Simulation summary

DD-r2SCANH with spin-orbit coupling predicts that As4Si3 in P-43m has a calculated band gap of 0.9 eV.